First-principles data

r2SCAN-D4//ωB97X-D3(BJ) gives gaseous SbMe2(OSiMe3) (name: dimethyl(trimethylsiloxo)antimony) (remark: not checked against measurements) an IP_vert of 8.17 eV and an IP_ad of 7.84 eV.
ωB97M-V//ωB97X-D3(BJ) gives gaseous LaEt2(NH2) (name: amidodiethyllanthanum) (remark: not checked against measurements) an IP_vert of 7.57 eV, an IP_ad of 6.55 eV, an EA (adiabatic) of 0.18 eV and a VDE of the anion of 0.46 eV.
B2GP-PLYP-D3(BJ)//ωB97X-D3(BJ) predicts that gaseous Fe(CO)4(PF3) (name: tetracarbonyl(trifluorophosphine)iron) (remark: not checked against measurements; the double hybrid and the other functionals disagree) has an IP_vert of 10.00 eV and an IP_ad of 9.50 eV.
CCSD(T)//ωB97X-D3(BJ) gives gaseous NbF4(NHMe) (name: tetrafluoro(methylamido)niobium) (remark: not checked against measurements) an IP_vert of 10.53 eV, a vertical EA of 1.00 eV, an EA (adiabatic) of 1.61 eV and a VDE of the anion of 2.13 eV.
r2SCAN-D4//ωB97X-D3(BJ) gives gaseous FeF2(CO)4 (name: tetracarbonyldifluoroiron) (remark: not checked against measurements; a ground state's spin is unsure; this method's vertical and adiabatic electronic energies are in an impossible order, so at least one is poor; a species has a lower, looser form) an IP_vert of 9.32 eV and an IP_ad of 9.43 eV.
CCSD(T)//ωB97X-D3(BJ) gives gaseous S(NMe2)2 (name: bis(dimethylamido)sulfur) (remark: not checked against measurements) an IP_vert of 8.21 eV and an IP_ad of 7.31 eV.
B2GP-PLYP-D3(BJ)//ωB97X-D3(BJ) gives gaseous SbCl3(py) (name: trichloro(pyridine)antimony) (remark: not checked against measurements) an IP_vert of 9.29 eV, an IP_ad of 8.56 eV, a vertical EA of 0.10 eV, an AEA to a weakly bound anionic complex of fragments of 1.61 eV and a negative-ion vertical detachment energy (ion made up of loosely held fragments) of 3.71 eV.
CCSD(T)//ωB97X-D3(BJ) predicts that gaseous SiCl2(thf) (name: dichloro(tetrahydrofuran)silicon) (remark: not checked against measurements) has an IP_vert of 8.40 eV, an IP_ad of 7.41 eV, an AEA to a weakly bound anionic complex of fragments of 0.69 eV and a negative-ion vertical detachment energy (ion made up of loosely held fragments) of 1.68 eV.
PBE0-D3(BJ)//ωB97X-D3(BJ) predicts that gaseous ScCp2(SH) (name: bis(cyclopentadienyl)(sulfanyl)scandium) (remark: not checked against measurements) has an IP_vert of 8.22 eV, an IP_ad of 7.66 eV, a vertical EA of 0.33 eV, an EA (adiabatic) of 0.57 eV and a VDE of the anion of 0.59 eV.
CCSD(T)//ωB97X-D3(BJ) predicts that gaseous AuCl(PMe3) (name: chloro(trimethylphosphine)gold) (remark: not checked against measurements) has an IP_vert of 9.11 eV and an IP_ad of 9.00 eV.
CCSD(T)//ωB97X-D3(BJ) predicts that gaseous Zn(SiCl3)Cl (name: chloro(trichlorosilyl)zinc) (remark: not checked against measurements) has an IP_vert of 10.61 eV, an IP_ad of 9.95 eV, a vertical EA of 0.22 eV, an EA (adiabatic) of 1.25 eV and a VDE of the anion of 2.43 eV.
CCSD(T)//ωB97X-D3(BJ) predicts that gaseous NbF2Cl3 (name: trichlorodifluoroniobium) (remark: not checked against measurements) has an IP_vert of 12.35 eV, an IP_ad of 10.74 eV, a vertical EA of 1.98 eV, an EA (adiabatic) of 3.08 eV and a VDE of the anion of 3.47 eV.
ωB97M-V//ωB97X-D3(BJ) gives gaseous Pt(CO)3(CNMe) (name: tricarbonyl(methyl isocyanide)platinum) (remark: not checked against measurements) an IP_vert of 8.22 eV, an IP_ad of 7.30 eV, an AEA to a weakly bound anionic complex of fragments of 0.77 eV and a negative-ion vertical detachment energy (ion made up of loosely held fragments) of 1.67 eV.
B2GP-PLYP-D3(BJ)//ωB97X-D3(BJ) predicts that gaseous Sb(SiMe3)Cl2 (name: dichloro(trimethylsilyl)antimony) (remark: not checked against measurements) has an IP_vert of 8.50 eV, an IP_ad of 8.03 eV, a vertical EA of 0.28 eV, an EA (adiabatic) of 1.73 eV and a VDE of the anion of 3.40 eV.
B2GP-PLYP-D3(BJ)//ωB97X-D3(BJ) gives gaseous MgCp(SiH3) (name: (cyclopentadienyl)(silyl)magnesium) (remark: not checked against measurements) an IP_vert of 8.84 eV, an IP_ad of 8.09 eV, an EA (adiabatic) of 0.12 eV and a VDE of the anion of 0.72 eV.
B2GP-PLYP-D3(BJ)//ωB97X-D3(BJ) gives gaseous TiCl3(dmp) (name: trichloro(3-dimethylaminopropyl)titanium) (remark: not checked against measurements) an IP_vert of 9.22 eV, a vertical EA of 1.30 eV, an EA (adiabatic) of 1.80 eV and a VDE of the anion of 2.15 eV.